DFT results

DFT (PBEsol) predicts that aluminum-site silicon in AlPO₄ (I4̄, #82) (1 in 5) has an a-axis lattice constant of 5.026 Å, a lattice parameter c of 7.396 Å, a ⟨d⟩ from the doped site to its 4 NNs of 1.640 Å and a relative change in volume per atom of -1.290 %.
PBE+D3(BJ) predicts that a nanosheet of SnSSe (P3m1, #156) (5 layers) has an average nearest-neighbor distance of 2.639 Å, a height difference Δz between the highest and lowest atoms of 26.82 Å and an average spacing between neighboring layers of 5.935 Å.
r2SCAN meta-GGA predicts that Pt substituting for Ti in a sheet of TiOBr (25% Pt) has a height difference Δz between the highest and lowest atoms of 5.955 Å, a ⟨d⟩ from the doped site to its 4 NNs of 2.394 Å and a relative change in area per atom of -3.788 %.
DFT (PBE) gives a RbNiFeAs₂(100) slab (I4̄m2, #119) (5.7 Å film) (remark: doubtful) an average nearest-neighbor distance of 2.535 Å, an extent of the slab's atomic coordinates along the surface normal of 4.588 Å and a minimum atomic pair distance r_min of 2.238 Å.
MACE-MPA-0 (machine-learned potential) predicts that a neutral bismuth antisite on the tellurium site (next to 2 Bi and 1 Sb) in a sheet of BiSbTe₃ (20-atom cell, from the pure elements) has a ΔEf of 0.7 eV.
DFT (PBE) gives Cs substituting for K in KSn2Cl5 (Fmmm) (1 in 4) a calculated largest spacing between adjacent energy levels near the Fermi level of 3.002 eV and a calculated highest occupied to lowest unoccupied eigenvalue gap of 3.002 eV.
SevenNet-0 (machine-learned potential) gives Nb₂VSnO₈ (Imm2, #44) (remark: doubtful: the cell and its end members may not have kept one structure) a ΔE_mix vs. Immm VSn₃O₈ and Immm Nb₃VO₈ of -22.33 meV/atom.
DFT (PBEsol) predicts that a PtPd₂Ni₃Si₃(010) slab (Amm2, #38) (21.3 Å film) has a work function of 4.7 eV.
PBE+D3 gives a neutral O interstitial in alpha-Bi2SeO5 (Aem2) (32-atom cell, from the pure elements) (remark: doubtful: it includes the strain energy of another functional's geometry) a ΔEf of -0.3 eV.
DFT (PBE) predicts that AlBN2 (P-4m2) has a highest zone-center phonon frequency of the computed cell of 926.9 cm⁻¹.
DFT (PBE) predicts that a HfZr₂N₃(101̄0) slab (P3̄m1, #164) (8.3 Å film) (remark: doubtful: it includes the strain energy of another functional's geometry) has a γ_surf of 2.6 J m-2.
DFT (PBE) predicts that a HfZrNbN₃(112̄0) slab (P3m1, #156) (6.4 Å film) has a work function of 3.1 eV.
DFT (PBE) predicts that ordered GaSb₀.₈As₀.₂ (I4̄, #82) has a ΔEf of -0.2 eV atom⁻¹.
rigid-ion Morse (force field) predicts that a SrZnO₂(001) slab (Pnma, #62) (16.9 Å film) has a γ_surf of 1.2 J m-2.
PBE+D3(BJ) gives ordered H₂Mg₀.₅Cd₀.₅O₂ (C2/m, #12) a mass density of 3.794 g cm⁻³, an average nearest-neighbor distance of 1.218 Å, an a-axis lattice constant of 10.86 Å, a lattice constant b of 3.323 Å, a lattice parameter c of 5.875 Å and a conventional unit cell angle β of 122.3 deg.
GFN1-xTB (tight binding) gives Si3GeC4 (Pm-3m) an atomic volume of 10 Å³ per atom.
PW91 predicts that a B20 OsSi(001) slab (11.9 Å film) has a work function of 4.9 eV.
rSCAN predicts that CsRbSb4S8 (P1) (remark: doubtful: it includes the strain energy of another functional's geometry) has a ΔEf of -0.6 eV atom⁻¹.
DFT (PBEsol) gives Li₄SiCPN₃ (Amm2, #38) a mass density of 1.444 g cm⁻³, an average nearest-neighbor distance of 1.718 Å, an a-axis lattice constant of 5.742 Å, a lattice constant b of 5.998 Å, a lattice parameter c of 9.406 Å and a ⟨dNN⟩ for C of 1.232 Å.
BLYP gives VN (P6₃mc, #186) a ΔEf of -1.1 eV atom⁻¹. When VN (face centred cubic, Fm-3m) is measured, the formation enthalpy is -218 kJ/mol.
r2SCAN+rVV10 predicts that rhenium-site molybdenum in ReNCl₄ (I4, #79) (1 in 4) (remark: doubtful: it includes the strain energy of another functional's geometry) has a substitutional energy of 0.1 eV.
PBE0@PBE predicts that a neutral zinc antisite on the cadmium site in ordered BeZn₀.₅Cd₀.₅O₂ (Pm, #6) (32-atom cell) has a calculated largest spacing between adjacent energy levels near the Fermi level of 3.935 eV and a calculated highest occupied to lowest unoccupied eigenvalue gap of 3.935 eV.
DFT (PBE) predicts that the (100) surface of ZnSnN2 (Pca21) (5.9 Å film) has an ionization potential of 5.1 eV.
DFT (PBEsol) predicts that a MgSn₂O₅(001) slab (Cmcm, #63) (15.3 Å film) has a γ_surf of 1.8 J m-2.